DFT results

With r2SCAN, we obtain for CsNb30C15O6 (#12) a cell volume per atom of 14.6 Å^3/atom.
Calculations on ZrTaWC3 (#12) with r2SCAN yield a cell volume per atom of 11.4 Å^3/atom.